{"formula": "AgTeTl", "sg": "Cmcm", "xc": "HSE", "electron effective mass [m0]": 0.12}